| formula | case | method | remark | position of the vertical +2 → +1 level above the top of the valence band of Al0.25Ga0.75N [eV] | Franck-Condon relaxation energy in charge state +1 after the vertical transition from +2 [eV] | position of the vertical +1 → +2 level above the top of the valence band of Al0.25Ga0.75N [eV] | Franck-Condon relaxation energy in charge state +2 after the vertical transition from +1 [eV] | mass-weighted displacement ΔQ between charge states +2 and +1 [amu^½ Å] |
|---|---|---|---|---|---|---|---|---|
| an Al vacancy near the interface of SiO2 on the polar faces of Al0.25Ga0.75N | 0.6 Å into the Al0.25Ga0.75N from interface 1, the metal face, (0001), of Al0.25Ga0.75N against SiO2, at a site bonded to 3 N + 1 O | HSE06 hybrid DFT | one site in one model; a metastable level; includes a wider rearrangement of the stack; this method missed its lab check; includes rebonding | 2.85 | 1.17 | -0.22 | 1.90 | 13.6 |